Simulation summary

## MoP (No. 187), vacancy-mediated Zr diffusion, substitutional on the Mo site, paired with V_Mo
PBEsol on r2SCAN geometries results
remark: not checked against measurements; a structure wasn't relaxed in its final electronic state; activation energies built on it missed their lab check
E_m in the (001) plane: 4.16 eV
upper-bound activation energy for migration in three dimensions: 5.66 eV
highest transition-state energy among the impurity hops, referenced to the ground-state impurity–vacancy complex: 3.17 eV

## tungsten adatom on the silicon-terminated (112) face of WSi2 in the C11b structure, surface reconstructed within the as-cleaved cell, lowest-energy structure found
DFT-r2SCAN results
remark: this method missed its lab check on pure metals' adatoms; its lowest form is W on Si's site plus Si adatom; a lower path may exist; may depend on the cell's size; uses lower magnetic states in which it wasn't relaxed; this form of the face wouldn't be stable in equilibrium
migration energy barrier in the [11-1] direction: 1.52 eV
relative saddle energy (path ∥ [11-1], unreconstructed defect taken as zero): 1.33 eV
migration barrier perpendicular to [11-1]: 1.44 eV
E_saddle (⊥ [11-1], relative to the unreconstructed defect): 1.26 eV